tetragonal P42/nmc HfO$_2$ with Gd and Nb substituting 12.5% and 12.5% of the cations, respectively, zero stress, one Hf$_{24}$Gd$_4$Nb$_4$O$_{64}$ special quasirandom structure (SQS) by HSE06 (remark: not checked against measurements; the tetragonal cell is distorted, and is tetragonal only on average) -> shortest pseudocubic lattice parameter 5.108 Å, length of the middle pseudocubic axis 5.123 Å, longest cell edge in the pseudocubic setting 5.198 Å
moly disilicide (MoSi$_2$), [1$\bar{1}$0] step on the (110) surface, C11b structure, unreconstructed, one layer high, from the vicinal (2 2 -1) surface with terraces 15.6 Å wide, third lowest-energy edge termination in PBEsol at midway chemical potentials, whose least coordinated atom is Mo with 5 neighbours, with 1 fewer Si atom per period than the crystal and its terraces would have, mean over the Mo atoms with 8 neighbours within 3.13 Å by GGA-PBEsol -> z − z$_{bulk}$ (z along the outward normal of the vicinal surface) -0.09 Å, mean bond-length relaxation (d − d$_{bulk}$)/d$_{bulk}$ -0.9 %, ε$_d$ − E$_F$ (occupied states only) -2.33 eV